Simulation summary

Calculations on ZnSiN2 (space group P3m1) (at 3 GPa) with r2SCAN0 yield a computed direct gap E$_g$,dir of 3.154 eV.